{"compound": "rhombohedral Sc₄CdP₄S", "space_group": "R3m", "method": "HSE06", "theoretical electronic band gap [eV]": 2.27}
{"compound": "hexagonal PbMn₃", "space_group": "P6₃/mmc", "method": "HISS", "theoretical electronic band gap [eV]": 0.00}
{"compound": "tetragonal Al₅Rh₃Cu₂", "space_group": "P4/mmm", "method": "r2SCAN", "theoretical electronic band gap [eV]": 0.00}
{"compound": "monoclinic Ga₃InZn", "space_group": "Cm", "method": "optB88-vdW", "theoretical electronic band gap [eV]": 0.00}